Computed values

| formula | symmetry | method | result |
|---|---|---|---|
| Fe2SrNaCl8 | C2/m | r2SCAN+U+rVV10 | saturation magnetisation μ_0M_s 0.32 T; spin polarization at E_F -100 % |
| AgPu2F8 | C2/m | DFT-r2SCAN | ΔE_f -3.50 eV/atom |
| CaTlF5 | C2/c | DFT-r2SCAN | occupation n_6s per Tl atom 0.6; occupied Tl 6s band center relative to the valence band maximum -4.15 eV; occupation n_6p per Tl atom 0.5; occupied Tl 6p band center relative to the valence band maximum -2.04 eV; occupation n_2p per F atom 5.7; occupied F 2p band center relative to the valence band maximum -1.08 eV |
| Rb6TeO6 | R-3 | DFT-r2SCAN | VB1–VB2 splitting 0.00 eV |
| SnGe2O4 | P4_2/mbc | DFT-r2SCAN | occupation n_4p per Ge atom 1.2; occupied Ge 4p band center relative to the valence band maximum -3.60 eV; occupation n_2p per O atom 5.0; occupied O 2p band center relative to the valence band maximum -4.50 eV |
| YCdZn | P-62m | DFT-r2SCAN | unscreened Drude plasma frequency ħω_p 3.68 eV; minimum unscreened ħω_p over polarizations 2.56 eV; energy of the lowest-lying plasmon 12.14 eV; −ε_1/ε_2 at 633 nm 0.01; solar energy absorption of an opaque layer 42 %; visible light transmission (VLT) through a 10 nm film 22 % |
| IrInMg2O6 | R3 | DFT-r2SCAN | distance to the convex hull 74 meV per atom; atomisation energy per atom 4.89 eV/atom; calculated density 6.79 g/cm3; heat of formation with spin-orbit effects included -1.903 eV/atom |
| Tl4UO11C3 | C2/c | DFT-r2SCAN | ΔE_f -1.73 eV/atom |
| Rh4Y3Ge4 | Immm | DFT-r2SCAN | occupation n_4p per Ge atom 2.9; Ge 4p-band center vs. E_F (occupied states) -3.39 eV |
| PtAgTe4 | C2/m | r2SCAN+rVV10 | real dielectric function ε_1(633 nm) -17; imaginary permittivity ε″ at 633 nm 23 |
| TaKSiS5 | P-1 | DFT-r2SCAN | electron band mass 0.43 m_0 |
| PdIrFe2 | Pmmm | DFT-r2SCAN | Fe 3d projected DOS at the Fermi level (states/eV per Fe atom) 0.63; Ir 5d projected DOS at the Fermi level (states/eV per Ir atom) 0.37; Pd 4d projected DOS at the Fermi level (states/eV per Pd atom) 0.23 |
| Mn3V2Zr | P4/mmm | DFT-r2SCAN | magnetic moment per atom 0.58 Bohr magnetons per atom |
| BiGa2Sb | I-42d | r2SCAN+rVV10 | solar energy absorption of an opaque layer 55 %; visible light transmission (VLT) through a 10 nm film 32 %; spectral width of the indefinite-permittivity range 0.00 eV; ⟨ε_2^inter⟩ (800–2500 nm) 9.4 |
| Al2Au5Ca2 | P4/mmm | DFT-r2SCAN | absorption cross section per unit volume of a small sphere in water from 400 to 700 nm 21 μm²/μm³; absorption cross section per unit volume of a small sphere in water from 700 to 1350 nm 3.7 μm²/μm³ |
| InAsSe3 | C2/m | r2SCAN+rVV10 | conduction-band effective mass along b 0.13 m_0; conduction-band effective mass 9° off the bc-plane normal 0.37 m_0; conduction-band effective mass at 9° from the c axis 4.7 m_0 |